DFT results

first-order quasi-harmonic phonons in HSE06 (with r2SCAN's k-mesh correction) predicts that rutile germania (No. 136) has a highest thermal expansion in any direction at 300 K by HSE06 of 6.9 10⁻⁶/K.
first-order quasi-harmonic phonons in HSE06 (with r2SCAN's k-mesh correction) gives Ca₃Mg₂O₂N₂ (No. 166) a highest thermal expansion in any direction at 300 K by HSE06 of 17.6 10⁻⁶/K.